{"formula": "amorphous InGaZnO4 (cooled at 270 K/ps)", "case": "O atom (bonded to 1 In, 1 Ga and 1 Zn; 2.61 Å from the defect) at interstitial H (charge -1; as H on metal; nearest metals Ga at 1.7 Å, Zn at 1.8 Å, Zn at 2.6 Å, In at 3.0 Å and Ga at 3.1 Å)", "xc": "LAK on r²SCAN geometries", "remark": "such values missed their lab check; a learned potential made the glass; usually not the lowest form at this charge", "¹⁷O quadrupole coupling constant (C_Q) [MHz]": 4.83}
{"formula": "6.25 cat.% Al + 6.25 cat.% Sc co-doped tetragonal HfO₂ (P42/nmc) with compensating O vacancies on 3.12% of O sites", "case": "stress-free, one quasi-random Hf28Al2Sc2O62 cell", "xc": "HSE", "remark": "not checked against measurements; the tetragonal cell is distorted, and is tetragonal only on average", "orientationally averaged ε∞": 4.29}